{"compound": "orthorhombic TaO2", "space_group": "Fmm2", "method": "r2SCAN+rVV10", "density of states within about 0.2 eV of the Fermi level [states/eV per atom]": 0.539, "mean Fermi velocity [10⁵ m/s]": 2.439}
{"compound": "CoPd2", "space_group": "Immm", "method": "r²SCAN", "density of states within about 0.2 eV of the Fermi level [states/eV per atom]": 0.613, "mean Fermi velocity [10⁵ m/s]": 4.923, "spin polarisation near the Fermi level [%]": -59.82, "largest spin moment on one atom [μB]": 2.244}